First-principles data

r2SCAN+rVV10 gives orthorhombic Sr₂In₂O₅(100) covered by face-centered cubic Ag(110), coincidence cell 2 a shortest nearest-neighbor distance across the interface of 2.09 Å.
r2SCAN+rVV10 gives Im-3m Ta(110) on P63/mmc BaAgP(11-20), fit 2 (remark: this method failed a lab check: work of separation) an ideal work of separation (W_sep) of 2.48 J/m2.
r2SCAN+rVV10 with HSE06 band edges gives cubic CaO(100) on tetragonal BiOF(001) a VBM of CaO relative to BiOF of 1.15 eV and a CBM of CaO relative to BiOF of 2.26 eV.
r2SCAN+rVV10 with HSE06 band edges gives cubic KCl(100) on cubic Si(100) a VBM of KCl relative to Si of -3.55 eV and a CBM of KCl relative to Si of 1.93 eV.